[r2SCAN] hexagonal B₂Hf [P6/mmm, No. 191], Rh in solid solution, chemical-potential range limited by precipitation of the pure elements or by vacancies forming spontaneously, without other compounds as competing phases (remark: not checked against measurements; may not be converged with the cell's size; this route is in doubt): equilibrium interstitial diffusion activation energy Q in the Hf-rich limit, measured from its lowest-energy site = 8.44 eV, equilibrium interstitial diffusion activation energy Q in the B-rich limit, measured from its lowest-energy site = 9.53 eV